DFT results

| compound | symmetry | method | remark | formation energy [eV/atom] |
|---|---|---|---|---|
| ordered Hf0.5Zr0.5O2 | Cmmm | DFT-PBEsol | - | -3.56 |
| S10Ta3V | Cm | r²SCAN+rVV10 | doubtful: it includes the strain energy of another functional's geometry | -0.69 |
| NaSbTe2 | P3m1 | DFT-PBEsol | - | -0.27 |
| TiMo3C4 | P3m1 | PET-OMat-S (machine-learned potential) | - | 0.01 |
| Pb4SeSnTe4 | R3m | PET-OMAD-S (machine-learned potential) | - | -0.38 |
| Ca2YInSe5 | Cmc21 | MACE-MPA-0 (machine-learned potential) | - | -1.52 |
| Hf2PtNiSi2 | P21/m | DFT-PBEsol | - | -1.07 |
| PbSi | I-4m2 | DFT-r2SCAN | - | 0.60 |
| ordered Sr0.5Ca0.5Hg2Bi2 | P2/m | DFT-PBE | doubtful: it includes the strain energy of another functional's geometry | -0.32 |
| TiVGe2Si2 | F222 | DFT-r2SCAN | - | -0.33 |
| Al4TeSeS2 | P3m1 | PBE+D3(BJ) | - | -0.65 |
| Co2RuSi6 | P-3m1 | LAK | doubtful: it includes the strain energy of another functional's geometry | -0.16 |
| Cu2HgSiTe4 | Ama2 | PET-OMat-S+D3(BJ) (machine-learned potential) | - | -0.01 |
| AsC2ClFe4 | P-6m2 | DFT-PBEsol | - | 0.05 |
| Ag3LiO2 | Pn-3m | MACE-MPA-0 (machine-learned potential) | - | -0.34 |
| Cd3ZnSe4 | Cm | MACE-MPA-0 (machine-learned potential) | - | -0.65 |